Simulation summary

r2SCAN meta-GGA run on CsNaZn3O4 in Cm finished: G = 41 GPa, Young's modulus = 106 GPa